Calculated properties

Q: What does DFT-HSE06 give for a pair made of substitutional magnesium on the titanium site and substitutional fluorine on the oxygen site in anatase (titania) (q = 0, S = 1/2, approximately C_2v symmetry) (remark: this charge is never the stable one)?
A: The total spin population on the F atoms is 0.00 electrons, the total spin population on the Mg atoms is 0.00 electrons, the total spin population on the O atoms is 1.05 electrons and the total spin population on the Ti atoms is -0.05 electrons.